{"compound": "one adsorbed Mn atom on an Ti(0001) substrate", "method": "PBEsol", "remark": "the program warned about an electronic state; functionals disagree on its spin", "shortest adatom–Ti bond length at the global-minimum site [Å]": 2.22, "h_ad at the global-minimum site (zero at the clean surface's outermost atom) [Å]": 1.41, "magnitude of the Hirshfeld atomic spin population N↑ − N↓ of the adatom at the minimum-energy site [μB]": 0.08}
{"compound": "a single Sn adatom on bare TiN(111), ending in Ti", "method": "rev-vdW-DF2", "remark": "the program warned about an electronic state", "shortest adatom–Ti bond length at the global-minimum site [Å]": 2.83, "h_ad at the global-minimum site (zero at the clean surface's outermost atom) [Å]": 2.25, "Bader partial charge at the energetically preferred site [e]": -0.69, "magnitude of the Hirshfeld atomic spin population N↑ − N↓ of the adatom at the minimum-energy site [μB]": 0.05}